Formula & System & Theory & Remark & Result \\
\hline
isolated neutral Al–Nb atom pair & lowest-energy state found, with respect to the isolated atoms & scalar-relativistic LDA & not checked against measurements & interaction energy at a separation of 0.5 Å 1054.6 eV; interaction energy at a separation of 0.6 Å 586.5 eV; interaction energy at a separation of 0.7 Å 354.1 eV; interaction energy at a separation of 0.8 Å 228.7 eV; interaction energy at a separation of 0.9 Å 152.5 eV; interaction energy at a separation of 1 Å 101.5 eV \\
isolated neutral Cu–Pb atom pair & lowest-energy state found, with respect to the isolated atoms & scalar-relativistic PBE0 & not checked against measurements & interaction energy at a separation of 0.8 Å 508.3 eV; interaction energy at a separation of 0.9 Å 314.6 eV \\
isolated neutral Fe–Kr atom pair & lowest-energy state found, with respect to the isolated atoms & scalar-relativistic ωB97M-V & not checked against measurements & interaction energy at a separation of 0.25 Å 9663.6 eV; interaction energy at a separation of 0.3 Å 6380.1 eV; interaction energy at a separation of 0.35 Å 4281.7 eV; interaction energy at a separation of 0.4 Å 2923.9 eV; interaction energy at a separation of 0.45 Å 2076.0 eV; interaction energy at a separation of 0.5 Å 1524.4 eV \\
isolated neutral Ti–Kr atom pair & lowest-energy state found, with respect to the isolated atoms & scalar-relativistic Hartree-Fock & not checked against measurements & interaction energy at a separation of 0.6 Å 788.0 eV; interaction energy at a separation of 0.7 Å 492.5 eV; interaction energy at a separation of 0.8 Å 317.8 eV; interaction energy at a separation of 0.9 Å 206.3 eV; interaction energy at a separation of 1 Å 136.1 eV; interaction energy at a separation of 1.1 Å 91.87 eV \\
isolated neutral Zn–Cd atom pair & lowest-energy state found, with respect to the isolated atoms & scalar-relativistic CCSD(T) & not checked against measurements & interaction energy at a separation of 1.5 Å 19.05 eV; interaction energy at a separation of 1.6 Å 12.74 eV; interaction energy at a separation of 1.8 Å 5.865 eV; interaction energy at a separation of 2 Å 2.784 eV; interaction energy at a separation of 2.2 Å 1.350 eV; interaction energy at a separation of 2.4 Å 0.662 eV \\
isolated neutral S–Lu atom pair & lowest-energy state found, with respect to the isolated atoms & scalar-relativistic r2SCAN & not checked against measurements & interaction energy at a separation of 1.2 Å 48.90 eV; interaction energy at a separation of 1.3 Å 31.28 eV; interaction energy at a separation of 1.4 Å 19.44 eV; interaction energy at a separation of 1.5 Å 11.07 eV; interaction energy at a separation of 1.6 Å 5.161 eV; interaction energy at a separation of 1.8 Å -1.727 eV \\
an isolated pair of neutral Co and Lu atoms & lowest electronic state found, relative to the separate atoms & scalar-relativistic MP2 & not checked against measurements; far from CCSD(T), as second order isn't enough & interaction energy at a separation of 1.6 Å -3.289 eV; interaction energy at a separation of 1.8 Å -5.856 eV; interaction energy at a separation of 2 Å -5.779 eV \\
an isolated pair of neutral Ti and Cd atoms & lowest electronic state found, relative to the separate atoms & scalar-relativistic Hartree-Fock & not checked against measurements & interaction energy at a separation of 0.7 Å 578.1 eV; interaction energy at a separation of 0.8 Å 345.6 eV; interaction energy at a separation of 0.9 Å 217.7 eV; interaction energy at a separation of 1 Å 142.5 eV; interaction energy at a separation of 1.1 Å 95.70 eV; interaction energy at a separation of 1.2 Å 65.48 eV \\
isolated neutral Li–Pd atom pair & lowest-energy state found, with respect to the isolated atoms & scalar-relativistic LDA & not checked against measurements & interaction energy at a separation of 0.8 Å 60.28 eV; interaction energy at a separation of 0.9 Å 36.05 eV; interaction energy at a separation of 1 Å 21.32 eV; interaction energy at a separation of 1.1 Å 12.40 eV; interaction energy at a separation of 1.2 Å 6.998 eV; interaction energy at a separation of 1.3 Å 3.686 eV \\
isolated neutral He–Sn atom pair & lowest-energy state found, with respect to the isolated atoms & scalar-relativistic CCSD(T) & not checked against measurements & interaction energy at a separation of 0.8 Å 55.87 eV; interaction energy at a separation of 0.9 Å 35.71 eV; interaction energy at a separation of 1 Å 22.87 eV; interaction energy at a separation of 1.1 Å 14.74 eV; interaction energy at a separation of 1.2 Å 9.599 eV; interaction energy at a separation of 1.3 Å 6.327 eV \\
isolated neutral K–Cd atom pair & lowest-energy state found, with respect to the isolated atoms & scalar-relativistic CCSD(T) & not checked against measurements & interaction energy at a separation of 3.5 Å -0.005 eV \\
isolated neutral Rb–Sn atom pair & lowest-energy state found, with respect to the isolated atoms & scalar-relativistic MP2 & not checked against measurements & interaction energy at a separation of 0.4 Å 5232.2 eV; interaction energy at a separation of 0.45 Å 3695.6 eV; interaction energy at a separation of 0.5 Å 2698.4 eV; interaction energy at a separation of 0.6 Å 1553.8 eV; interaction energy at a separation of 0.7 Å 941.3 eV; interaction energy at a separation of 0.8 Å 571.9 eV \\
isolated neutral Si–Rh atom pair & lowest-energy state found, with respect to the isolated atoms & scalar-relativistic ωB97M-V & not checked against measurements & interaction energy at a separation of 0.5 Å 1178.1 eV; interaction energy at a separation of 0.6 Å 672.1 eV; interaction energy at a separation of 0.7 Å 407.1 eV; interaction energy at a separation of 0.8 Å 254.1 eV; interaction energy at a separation of 0.9 Å 158.5 eV; interaction energy at a separation of 1 Å 96.45 eV \\
isolated neutral Ag–Hf atom pair & lowest-energy state found, with respect to the isolated atoms & scalar-relativistic MP2 & not checked against measurements; lacks spin-orbit coupling, which matters here & interaction energy at a separation of 1.1 Å 146.9 eV; interaction energy at a separation of 1.2 Å 92.70 eV; interaction energy at a separation of 1.3 Å 58.82 eV; interaction energy at a separation of 1.4 Å 37.25 eV; interaction energy at a separation of 1.5 Å 23.54 eV; interaction energy at a separation of 1.6 Å 14.85 eV \\
isolated neutral Ni–Ga atom pair & lowest-energy state found, with respect to the isolated atoms & scalar-relativistic CCSD(T) & not checked against measurements & interaction energy at a separation of 0.7 Å 434.6 eV; interaction energy at a separation of 0.8 Å 259.4 eV; interaction energy at a separation of 0.9 Å 155.8 eV; interaction energy at a separation of 1 Å 94.87 eV; interaction energy at a separation of 1.1 Å 57.30 eV; interaction energy at a separation of 1.2 Å 34.43 eV \\
an isolated pair of neutral Au and Tl atoms & lowest electronic state found, relative to the separate atoms & scalar-relativistic CCSD(T) & not checked against measurements; lacks spin-orbit coupling, which matters here & interaction energy at a separation of 2 Å 2.051 eV; interaction energy at a separation of 2.2 Å -1.318 eV; interaction energy at a separation of 2.4 Å -2.591 eV \\
single gas-phase pair of neutral Ba atoms & lowest-energy state found, with respect to the isolated atoms & scalar-relativistic LDA & not checked against measurements & interaction energy at a separation of 0.8 Å 799.3 eV; interaction energy at a separation of 0.9 Å 515.4 eV; interaction energy at a separation of 1 Å 344.5 eV; interaction energy at a separation of 1.1 Å 239.7 eV; interaction energy at a separation of 1.2 Å 171.1 eV; interaction energy at a separation of 1.3 Å 124.0 eV \\
an isolated pair of neutral Al and I atoms & lowest electronic state found, relative to the separate atoms & scalar-relativistic MP2 & not checked against measurements & interaction energy at a separation of 0.7 Å 476.0 eV; interaction energy at a separation of 0.8 Å 293.0 eV; interaction energy at a separation of 0.9 Å 185.2 eV; interaction energy at a separation of 1 Å 121.5 eV; interaction energy at a separation of 1.1 Å 82.32 eV; interaction energy at a separation of 1.2 Å 56.81 eV \\
an isolated pair of neutral B and Tc atoms & lowest electronic state found, relative to the separate atoms & scalar-relativistic MP2 & not checked against measurements & interaction energy at a separation of 1.5 Å -3.058 eV \\
single gas-phase pair of neutral H atoms & lowest-energy state found, with respect to the isolated atoms & scalar-relativistic r2SCAN & not checked against measurements & interaction energy at a separation of 0.25 Å 15.44 eV; interaction energy at a separation of 0.3 Å 8.205 eV; interaction energy at a separation of 0.35 Å 3.603 eV; interaction energy at a separation of 0.4 Å 0.588 eV; interaction energy at a separation of 0.45 Å -1.414 eV; interaction energy at a separation of 0.5 Å -2.744 eV \\
isolated neutral Cu–Pt atom pair & lowest-energy state found, with respect to the isolated atoms & scalar-relativistic r2SCAN & not checked against measurements; lacks spin-orbit coupling, which matters here & interaction energy at a separation of 1 Å 162.2 eV; interaction energy at a separation of 1.1 Å 100.0 eV; interaction energy at a separation of 1.2 Å 61.71 eV; interaction energy at a separation of 1.3 Å 37.78 eV; interaction energy at a separation of 1.4 Å 22.57 eV; interaction energy at a separation of 1.5 Å 12.83 eV \\
isolated neutral Cl–Au atom pair & lowest-energy state found, with respect to the isolated atoms & scalar-relativistic r2SCAN & not checked against measurements & interaction energy at a separation of 1.3 Å 33.49 eV; interaction energy at a separation of 1.4 Å 20.02 eV; interaction energy at a separation of 1.5 Å 11.18 eV; interaction energy at a separation of 1.6 Å 5.427 eV; interaction energy at a separation of 1.8 Å -0.546 eV; interaction energy at a separation of 2 Å -2.653 eV \\
isolated neutral Sb–Cs atom pair & lowest-energy state found, with respect to the isolated atoms & scalar-relativistic LDA & not checked against measurements & interaction energy at a separation of 0.35 Å 9993.1 eV; interaction energy at a separation of 0.4 Å 6997.8 eV; interaction energy at a separation of 0.45 Å 5020.7 eV; interaction energy at a separation of 0.5 Å 3701.2 eV; interaction energy at a separation of 0.6 Å 2058.6 eV; interaction energy at a separation of 0.7 Å 1226.8 eV \\
an isolated pair of neutral S and Mo atoms & lowest electronic state found, relative to the separate atoms & scalar-relativistic PBE0 & not checked against measurements & interaction energy at a separation of 1.1 Å 69.00 eV; interaction energy at a separation of 1.2 Å 43.64 eV; interaction energy at a separation of 1.3 Å 26.84 eV; interaction energy at a separation of 1.4 Å 15.45 eV; interaction energy at a separation of 1.5 Å 8.051 eV; interaction energy at a separation of 1.6 Å 3.291 eV \\
isolated neutral He–S atom pair & lowest-energy state found, with respect to the isolated atoms & scalar-relativistic ωB97M-V & not checked against measurements & interaction energy at a separation of 1.2 Å 2.862 eV; interaction energy at a separation of 1.3 Å 2.114 eV; interaction energy at a separation of 1.4 Å 1.713 eV; interaction energy at a separation of 1.5 Å 1.501 eV; interaction energy at a separation of 1.6 Å 1.394 eV; interaction energy at a separation of 1.8 Å 1.082 eV \\
isolated neutral H–Pt atom pair & lowest-energy state found, with respect to the isolated atoms & scalar-relativistic LDA & not checked against measurements; lacks spin-orbit coupling, which matters here & interaction energy at a separation of 1 Å 3.460 eV; interaction energy at a separation of 1.1 Å -0.237 eV; interaction energy at a separation of 1.2 Å -2.384 eV; interaction energy at a separation of 1.3 Å -3.558 eV \\
isolated neutral Mn–Ba atom pair & lowest-energy state found, with respect to the isolated atoms & scalar-relativistic ωB97M-V & not checked against measurements & interaction energy at a separation of 0.7 Å 657.4 eV; interaction energy at a separation of 0.8 Å 405.5 eV; interaction energy at a separation of 0.9 Å 249.1 eV; interaction energy at a separation of 1 Å 153.8 eV; interaction energy at a separation of 1.1 Å 97.75 eV; interaction energy at a separation of 1.2 Å 63.62 eV \\
an isolated pair of neutral Mg and Pd atoms & lowest electronic state found, relative to the separate atoms & scalar-relativistic ωB97M-V & not checked against measurements & interaction energy at a separation of 0.2 Å 10063.9 eV; interaction energy at a separation of 0.25 Å 6174.0 eV; interaction energy at a separation of 0.3 Å 4046.7 eV; interaction energy at a separation of 0.35 Å 2809.8 eV; interaction energy at a separation of 0.4 Å 2019.5 eV; interaction energy at a separation of 0.45 Å 1457.3 eV \\
isolated neutral Na–In atom pair & lowest-energy state found, with respect to the isolated atoms & scalar-relativistic PBE0 & not checked against measurements & interaction energy at a separation of 1.1 Å 61.60 eV; interaction energy at a separation of 1.2 Å 39.87 eV; interaction energy at a separation of 1.3 Å 26.37 eV; interaction energy at a separation of 1.4 Å 17.87 eV; interaction energy at a separation of 1.5 Å 12.38 eV; interaction energy at a separation of 1.6 Å 8.742 eV \\
isolated neutral Si–K atom pair & lowest-energy state found, with respect to the isolated atoms & scalar-relativistic ωB97M-V & not checked against measurements & interaction energy at a separation of 1.6 Å 8.030 eV; interaction energy at a separation of 1.8 Å 4.056 eV; interaction energy at a separation of 2 Å 1.962 eV; interaction energy at a separation of 2.2 Å 0.588 eV; interaction energy at a separation of 2.4 Å -0.520 eV; interaction energy at a separation of 2.6 Å -1.129 eV \\
isolated neutral Nb–Sb atom pair & lowest-energy state found, with respect to the isolated atoms & scalar-relativistic PBE0 & not checked against measurements & interaction energy at a separation of 2.4 Å -2.297 eV \\
isolated neutral Cl–Fe atom pair & lowest-energy state found, with respect to the isolated atoms & scalar-relativistic CCSD(T) & not checked against measurements & interaction energy at a separation of 0.5 Å 863.3 eV; interaction energy at a separation of 0.6 Å 500.7 eV; interaction energy at a separation of 0.7 Å 284.5 eV; interaction energy at a separation of 0.8 Å 161.3 eV; interaction energy at a separation of 0.9 Å 96.29 eV; interaction energy at a separation of 1 Å 60.99 eV \\